Simulation summary

r²SCAN+U predicts that Mn2Fe2OsF15 (R-3c) has a weak ferromagnetic magnetization μ_0M of 0 mT.